RuNiGe2 (No. 31), (0 1 0) facet, t_film = 5.7 Å by DFT (PBE) => surface energy 2.15 J/m2
rock-salt ZnO (Fm-3m), (110) surface, 6.0 Å film by DFT (PBEsol) => electron affinity 5.24 eV; vs expt.: ZnO (P63mc): electron affinity = 4.2 eV (approximate value)
RuIr (No. 187), (11-20) facet, t_film = 9.5 Å by revPBE => density of states within about 0.2 eV of the Fermi level 1.374 states/eV per atom
TaCoSb (F-43m), neutral Co-on-Ta antisite, 24-atom cell by BLYP => density of states within about 0.4 eV of the Fermi level 0.802 states/eV per atom, spin polarisation near the Fermi level -22.36 %, net spin moment of the cell 0.945 μB, largest spin moment on one atom 1.169 μB